DFT results

r²SCAN+U run on CsFe(SeO4)2 (P-3m1) finished: mean Bader basin volume (Cs) = 36.2 Å³, mean Bader basin volume (Fe) = 7.4 Å³, mean Bader basin volume (Se) = 8.4 Å³, mean Bader basin volume (O) = 17.1 Å³
DFT (r2SCAN) run on Ni6GeSb (P4/mmm) finished: mean Bader basin volume (Ni) = 11.0 Å³, mean Bader basin volume (Ge) = 12.6 Å³, mean Bader basin volume (Sb) = 15.8 Å³
DFT (r2SCAN) run on Li2AuNpO6 (C2/m) finished: mean Bader basin volume (Li) = 3.1 Å³, mean Bader basin volume (Au) = 19.3 Å³, mean Bader basin volume (Np) = 13.5 Å³, mean Bader basin volume (O) = 14.5 Å³
DFT (r2SCAN) run on Ca5Ir19Si12 (P-62m) finished: mean Bader basin volume (Ca) = 12.0 Å³, mean Bader basin volume (Ir) = 20.6 Å³, mean Bader basin volume (Si) = 9.0 Å³
DFT (r2SCAN) run on CoAuAl2 (P4/mmm) finished: mean Bader basin volume (Co) = 18.5 Å³, mean Bader basin volume (Au) = 23.7 Å³, mean Bader basin volume (Al) = 6.3 Å³
DFT (r2SCAN) run on NiPt3Cu12 (P4/mmm) finished: mean Bader basin volume (Ni) = 11.6 Å³, mean Bader basin volume (Pt) = 17.6 Å³, mean Bader basin volume (Cu) = 10.9 Å³
r²SCAN+rVV10 run on Ag3SbSe4 (Pmn21) finished: mean Bader basin volume (Ag) = 22.0 Å³, mean Bader basin volume (Sb) = 22.5 Å³, mean Bader basin volume (Se) = 30.0 Å³
r²SCAN+rVV10 run on C4H12F2Ga2N2O8P2 (P-1) finished: mean Bader basin volume (F) = 15.5 Å³